Simulation summary

* MnCo₄Ga₃ [R3̄m, no. 166]: r2SCAN+rVV10 formation energy -0.2 eV/atom
* HfTiCN [P6̄m2, no. 187]: mBEEF (remark: doubtful: it includes the strain energy of another functional's geometry) formation energy -1.2 eV/atom
* Ta₂Ni₂Sn [Cmmm, no. 65]: DFT-PBEsol formation energy -0.2 eV/atom
* CdAl₂SeTe₃ [P1, no. 1]: r2SCAN+D3(BJ)-ATM formation energy -0.7 eV/atom